Calculated properties

Q: What does r2SCAN+rVV10 with HSE06 band edges give for interstitial H in black P (space group Cmce)?
A: The unpaired electrons (charge +1) is 0.00 and the unpaired electrons (charge 0) is 1.

Q: What does r2SCAN with HSE06 band edges give for Zr_Sc in orthorhombic perovskite scandium aluminate (remark: further charges may be stable)?
A: The emission width at 300 K (hole capture at charge 0) is 0.62 eV.

Q: What does r2SCAN give for the (10-1) facet of La2IrAgZn (space group P2_1/m) (LaAg-terminated, with La beneath)?
A: The tensile surface stress averaged over directions is 0.5 N/m.

Q: What does r2SCAN give for the (31-3) facet of BaPt2Si2 (space group C2/c) (BaPt2Si-terminated, with 2 Si beneath)?
A: The tensile surface stress averaged over directions is 0.4 N/m.